Compound & Space group & Case & Functional & Remark & Result \\
\hline
tetragonal LaOCl & - & (100) surface, film 6.2 angstroms in thickness & DFT-PBE & - & mean distance to the nearest neighbour 2.563 Å; distance between the film's outermost nuclei 4.195 Å; shortest distance between two atoms 2.285 Å \\
hexagonal Sc2Pb & P6_3/mmc, no. 194 & (10-10) surface, film 17.8 angstroms in thickness & DFT-PBE & - & surface energy 1.0 J/m² \\
trigonal AlBNP & P3m1, no. 156 & (11-20) surface, film 9.5 angstroms in thickness & DFT-PBE & - & mean distance to the nearest neighbour 1.722 Å; distance between the film's outermost nuclei 8.465 Å; shortest distance between two atoms 1.416 Å \\
WMo2Si6 & C222 & - & DFT-r2SCAN & doubtful: it includes the strain energy of another functional's geometry & energy of formation -0.4 eV per atom \\
orthorhombic MgZn2O3 & Imm2, no. 44 & (010) surface, film 4.8 angstroms in thickness & DFT-PBEsol & - & ionization potential 5.9 eV \\
monoclinic Sc2InN3 & C2/m, no. 12 & (100) surface, film 14.2 angstroms in thickness & DFT (LDA) & - & surface energy 2.5 J/m² \\
trigonal PtSTe & P-3m1, no. 164 & - & rev-vdW-DF2 & - & calculated band gap 0.0 eV \\
trigonal Ga4Te2SeS & P3m1, no. 156 & neutral interstitial H, supercell size: 32 atoms, reference: pure elements & r2SCAN+D3(BJ) & doubtful: it includes the strain energy of another functional's geometry & defect formation energy 1.4 eV \\
PdNiTe4 & C2/m & (010) surface, 6.0 Å film & DFT-PBE & - & work function 4.7 eV \\
tetragonal WMoO6 & P4cc, no. 103 & vanadium at the Mo position, sublattice concentration 1/4 & DFT-PBEsol & - & lattice constant a 5.249 Å; mean distance from the doped site to its 5 nearest neighbours 1.820 Å; change in volume per atom 1.737 % \\
rhombohedral YBiSSe2 & R3m, no. 160 & two-dimensional (2D) nanosheet, number of layers: 1 & DFT (LDA) & doubtful & ionization potential 5.8 eV \\
B8C4Te3Se & - & two-dimensional (2D) nanosheet & PET-OMat-S (machine-learned potential) & doubtful: the cell and its end members may not have kept one structure & energy of mixing from B2CTe and B2CSe as such sheets -4.744 meV/atom \\
antiperovskite Sr3PbO & Pm-3m, no. 221 & neutral missing Pb atom, supercell size: 40 atoms, reference: pure elements & DFT-PBEsol & doubtful & defect formation energy 3.5 eV \\
trigonal SnSi2 & P3m1, no. 156 & Co at the Si position (site 6 of 8), sublattice concentration 1/32 & DFT-PBEsol & doubtful & substitution energy 0.9 eV \\
monoclinic Hf3ZrSe8 & P2/m, no. 10 & two-dimensional (2D) nanosheet, N = 2 layers & HSE06@PBE & - & electron affinity 4.7 eV \\
FeB-type HfSi & Pnma & (100) surface, 17.1 Å film & DFT-r2SCAN & - & density of states within about 0.2 eV of the Fermi level 0.436 states/eV per atom \\
cubic Li3SbTe4 & P-43m, no. 215 & As at the Te position, sublattice concentration 1/16 & DFT-PBEsol & - & substitution energy 1.5 eV \\
InSb-IV & Cmcm, no. 63 & - & DFT-PBEsol & - & density of states within about 0.4 eV of the Fermi level 0.370 states/eV per atom \\
Y3Pd4 & R-3 & - & DFT (LDA) & - & density of states within about 0.4 eV of the Fermi level 0.524 states/eV per atom \\
orthorhombic PtAuSn8 & C222, no. 21 & (100) surface, film 6.4 angstroms in thickness & WC & doubtful: the cells may differ in a second way, such as a distortion that only some of them made, so their differences needn't come from the stated change & density of states within about 0.2 eV of the Fermi level 0.339 states/eV per atom \\
FeCoNi & P3m1 & neutral Fe vacancy, 27-atom cell & DFT-PBE & - & mean outward shift of the defect site's first shell of neighbours -0.032 Å; largest shift of a host atom 0.059 Å \\
orthorhombic TiPtSi2 & Pmn2_1, no. 31 & (100) surface, film 8.0 angstroms in thickness & DFT-r2SCAN & - & density of states within about 0.2 eV of the Fermi level 0.433 states/eV per atom \\
orthorhombic BiVN2F2 & Cmmm, no. 65 & (010) surface, film 11.3 angstroms in thickness & DFT-PBE & - & mean distance to the nearest neighbour 2.000 Å; distance between the film's outermost nuclei 9.821 Å; shortest distance between two atoms 1.837 Å \\
tetragonal WSi2 & - & (001) surface, film 11.8 angstroms in thickness & DFT-PBE & - & surface energy 2.5 J/m² \\